CuNO3 in R-3c / HSE06 / E_form -0.2 eV/atom
Br2CaCs2I2 in I4/mmm / r2SCAN / E_form -2.2 eV/atom
TiNiCoAl in F-43m / PET-OMat-S (machine-learned potential) / E_form -0.6 eV/atom
CdMg2Se4Zn in P3m1 / r2SCAN / E_form -1.1 eV/atom